DFT results

At the DFT-r2SCAN level, europium zinc phosphide (Eu₂Zn₂P₃) (#12) shows a magnetic moment per atom of 2.00 μ_B/atom. According to r2SCAN+rVV10, calcium antimonide (Ca₅Sb₂) (#15) has a magnetic moment per atom of 0.28 μ_B/atom. According to r2SCAN+rVV10, Sr2CaBi2Cu2O8 (I4/mmm) has a magnetic moment per atom of 0.00 μ_B/atom. At the DFT-r2SCAN level, tungsten iron boride (W₂FeB₂) (#71) shows a magnetic moment per atom of 0.00 μ_B/atom. According to DFT-r2SCAN, intermetallic TiRuGa (#107) has a magnetic moment per atom of 0.00 μ_B/atom. At the DFT-r2SCAN level, cesium sodium copper fluoride (CsNa₄Cu₃F₁₂) (#204) shows a magnetic moment per atom of 0.10 μ_B/atom. According to DFT-r2SCAN, Ca2Ta2O6F (Fd-3m) has a magnetic moment per atom of 0.09 μ_B/atom. According to DFT-r2SCAN, LaRhAsN (#129) has a magnetic moment per atom of 0.02 μ_B/atom. According to r2SCAN+rVV10, iron niobium telluride (FeNbTe₂) (#53) has a magnetic moment per atom of 0.52 μ_B/atom. At the r2SCAN+U level, NaAc3Mn2O9 (P-3m1) shows a magnetic moment per atom of 0.00 μ_B/atom. At the DFT-r2SCAN level, gadolinium cobalt aluminum silicide (Gd₃CoAl₃Si₂) (#189) shows a magnetic moment per atom of 0.00 μ_B/atom. According to DFT-r2SCAN, K3IrO5 (P3121) has a magnetic moment per atom of 0.00 μ_B/atom.